Computed values

We ran r²SCAN+rVV10 on SiH₃(NiPr₂) on clean Cu(111) (coverage 1.14 per nm², intact) (remark: at best metastable, as a reacted form is lower in r2SCAN+rVV10) and found that its shortest Si(adsorbate)-Cu(surface) bond length is 2.34 Å, its shortest H(adsorbate)-Cu(surface) bond length is 1.61 Å, its largest Si-H bond length change upon adsorption is 0.181 Å, its largest Si-N bond length change upon adsorption is 0.028 Å and its largest C-N bond length change upon adsorption is 0.015 Å.